Calculated properties

chromium iridium oxide CrIrO₄ in Cmmm, No. 65; HSE06; magnitude of the largest Cr magnetic moment within atomic spheres: 2.29 Bohr magnetons; magnitude of the largest Ir magnetic moment within atomic spheres: 0.74 Bohr magnetons; magnitude of the largest O magnetic moment within atomic spheres: 0.18 Bohr magnetons
rubidium nickel iodide Rb₂NiI₅ in I4mm, No. 107; HSE06; magnitude of the largest Ni magnetic moment within atomic spheres: 1.32 Bohr magnetons
lanthanum actinium copper oxide LaAcCuO₄ in I4mm, No. 107; HSE06; magnitude of the largest Cu magnetic moment within atomic spheres: 0.68 Bohr magnetons
YbZn3O4 in Cmmm; HSE06; magnitude of the largest Yb magnetic moment within atomic spheres: 0.21 Bohr magnetons